{"compound": "Ga4AsP3", "space_group": "P-43m", "method": "GFN1-xTB (tight binding)", "alloy formation enthalpy from the F-43m parent compounds GaP and GaAs [meV/atom]": -15.82}